DFT results

subsurface P interstitial in Pt(111), P: 2.1 at./nm², strongest-binding site 2.15–4.3 Å deep by r2SCAN+rVV10 on rescaled rev-vdW-DF2 geometries (remark: the same calculation in rev-vdW-DF2 missed its lab check on pure metals; a whole plane shifted sideways, so it may depend on the slab's size) → E_abs(P) vs. PH3(g) − 3/2 H2(g) (exothermic if < 0) 0.05 eV, ΔE relative to on-surface P 2.54 eV
subsurface S interstitial in W(100), S: 1.2 at./nm², strongest-binding site 2.15–4.3 Å deep by rev-vdW-DF2 (remark: this method missed its lab check on pure metals; a host atom moved far off its site) → absorption energy (S referenced to gas-phase H2S − H2, negative = exothermic) 2.65 eV, ΔE relative to on-surface S 5.84 eV
subsurface interstitial C under the Ti(0001) surface, 1.9 C atoms/nm², most stable site 2.15 to 4.3 Å deep by BEEF-vdW on rescaled rev-vdW-DF2 geometries (remark: the same calculation in rev-vdW-DF2 missed its lab check on pure metals; magnetic, but relaxed without spin) → absorption energy (C referenced to gas-phase CH4 − 2 H2, negative = exothermic) -0.51 eV, ΔE relative to on-surface C -1.07 eV
subsurface N interstitial in Al-terminated γ-TiAl(110), indices of the four-atom cell, 1.5 N atoms/nm², most stable site up to 2.15 Å deep by BEEF-vdW on rescaled rev-vdW-DF2 geometries (remark: the same calculation in rev-vdW-DF2 missed its lab check on pure metals) → E_abs(N) vs. NH3(g) − 3/2 H2(g) (exothermic if < 0) -1.15 eV, ΔE relative to on-surface N -0.12 eV
O in a subsurface interstitial site below the Si-terminated (10-11) face of MoSi2 in its hexagonal form, O: 1.4 at./nm², strongest-binding site 2.15–4.3 Å deep by r2SCAN+rVV10 on rescaled rev-vdW-DF2 geometries (remark: the same calculation in rev-vdW-DF2 missed its lab check on pure metals) → absorption energy (O referenced to gas-phase H2O − H2, negative = exothermic) 2.38 eV, ΔE relative to on-surface O 3.52 eV
interstitial B in the subsurface of Si/Ti-terminated Ti5Si3(0001), B: 2.1 at./nm², strongest-binding site 2.15–4.3 Å deep by RPBE on rescaled rev-vdW-DF2 geometries (remark: the same calculation in rev-vdW-DF2 missed its lab check on pure metals) → E_abs(B) vs. BH3(g) − 3/2 H2(g) (exothermic if < 0) -1.92 eV, ΔE relative to on-surface B -1.73 eV
subsurface O interstitial at the Sc-terminated ScSi(010) surface, axes c < a < b, 1.7 O atoms/nm², most stable site within 2.15 Å below the surface by RPBE on rescaled rev-vdW-DF2 geometries (remark: the same calculation in rev-vdW-DF2 missed its lab check on pure metals; run without spin, though it may be magnetic) → absorption energy (O referenced to gas-phase H2O − H2, negative = exothermic) -0.02 eV, ΔE relative to on-surface O 1.20 eV
subsurface F interstitial at the Si-terminated IrSi(011) surface, lattice parameters ordered b < a < c, 1.3 atoms nm⁻² F, minimum-energy site 2.15–4.3 Å into the slab by r2SCAN+rVV10 on rescaled rev-vdW-DF2 geometries (remark: the same calculation in rev-vdW-DF2 missed its lab check on pure metals; a whole plane shifted sideways, so it may depend on the slab's size) → F absorption energy relative to gas-phase HF − ½ H2 (negative = exothermic) 2.96 eV, ΔE relative to on-surface F 4.78 eV
subsurface interstitial B under the Si/Ti-terminated TiSi(210) surface, axes b < c < a, 1.0 B atoms/nm², most stable site 2.15 to 4.3 Å deep by r2SCAN+rVV10 on rescaled rev-vdW-DF2 geometries (remark: the same calculation in rev-vdW-DF2 missed its lab check on pure metals) → E_abs(B) vs. BH3(g) − 3/2 H2(g) (exothermic if < 0) 0.06 eV, ΔE relative to on-surface B -0.55 eV
subsurface H interstitial in Nb(110), H: 1.6 at./nm², strongest-binding site 2.15–4.3 Å deep by rev-vdW-DF2 → E_abs(H) vs. ½ H2(g) (exothermic if < 0) -0.42 eV
subsurface F interstitial in Mo(100), F areal density 1.3 nm⁻², energetically preferred site in the top 2.15 Å of the solid by RPBE on rescaled rev-vdW-DF2 geometries (remark: the same calculation in rev-vdW-DF2 missed its lab check on pure metals) → F absorption energy relative to gas-phase HF − ½ H2 (negative = exothermic) 4.11 eV, ΔE relative to on-surface F 5.54 eV
interstitial N in the subsurface of Co/Si-terminated CoSi(100), N areal density 1.3 nm⁻², energetically preferred site in the top 2.15 Å of the solid by BEEF-vdW on rescaled rev-vdW-DF2 geometries (remark: the same calculation in rev-vdW-DF2 missed its lab check on pure metals; the clean slab may be magnetic) → E_abs(N) vs. NH3(g) − 3/2 H2(g) (exothermic if < 0) 2.65 eV
subsurface B interstitial in Cu(100), B areal density 1.7 nm⁻², energetically preferred site in the top 2.15 Å of the solid by rev-vdW-DF2 (remark: this method missed its lab check on pure metals; a host atom moved far off its site; metastable, as a structure with a displaced host atom lies lower) → E_abs(B) vs. BH3(g) − 3/2 H2(g) (exothermic if < 0) 0.26 eV, ΔE relative to on-surface B 0.36 eV
subsurface B interstitial in Rh(110), B: 1.6 at./nm², strongest-binding site 2.15–4.3 Å deep by rev-vdW-DF2 (remark: this method missed its lab check on pure metals) → E_abs(B) vs. BH3(g) − 3/2 H2(g) (exothermic if < 0) -1.07 eV, ΔE relative to on-surface B 0.75 eV
subsurface S interstitial at the Si-terminated PtSi(011) surface, lattice parameters ordered b < a < c, 1.3 atoms nm⁻² S, minimum-energy site 2.37–4.73 Å into the slab by RPBE on rescaled rev-vdW-DF2 geometries (remark: the same calculation in rev-vdW-DF2 missed its lab check on pure metals; metastable, as a structure with a displaced host atom lies lower) → absorption energy (S referenced to gas-phase H2S − H2, negative = exothermic) 3.73 eV, ΔE relative to on-surface S 4.34 eV
subsurface P interstitial in Pd(111), P: 1.7 at./nm², strongest-binding site 2.15–4.3 Å deep by BEEF-vdW on rescaled rev-vdW-DF2 geometries (remark: the same calculation in rev-vdW-DF2 missed its lab check on pure metals) → E_abs(P) vs. PH3(g) − 3/2 H2(g) (exothermic if < 0) -1.44 eV, ΔE relative to on-surface P 0.28 eV
subsurface O interstitial in Ru(10-11), O: 1.5 at./nm², strongest-binding site 2.15–4.3 Å deep by r2SCAN+rVV10 on rescaled rev-vdW-DF2 geometries (remark: the same calculation in rev-vdW-DF2 missed its lab check on pure metals) → absorption energy (O referenced to gas-phase H2O − H2, negative = exothermic) 3.40 eV, ΔE relative to on-surface O 4.10 eV
subsurface P interstitial at the Al-terminated Al3Ti(110) surface, P areal density 1.4 nm⁻², energetically preferred site in the top 2.15 Å of the solid by BEEF-vdW on rescaled rev-vdW-DF2 geometries (remark: the same calculation in rev-vdW-DF2 missed its lab check on pure metals; a host atom moved far off its site; metastable, as a structure with a displaced host atom lies over 1 eV lower) → E_abs(P) vs. PH3(g) − 3/2 H2(g) (exothermic if < 0) 0.88 eV, ΔE relative to on-surface P 1.83 eV